DFT results

Ga2Al2GeO8 in C2/m; DFT-r2SCAN; maximum phonon wavenumber 908 cm^-1; highest zone-center longitudinal optical phonon frequency 908 cm^-1; mean vibrational frequency 446 cm^-1; θD (from mean phonon frequency) 856 K; width of the largest phonon bandgap 0 cm^-1; zero-point energy (ZPE) 83.0 meV/atom
hafnium niobium oxide HfNbO4 in I41md; DFT-r2SCAN (remark: may be too low, without LO-TO splitting); maximum phonon wavenumber 802 cm^-1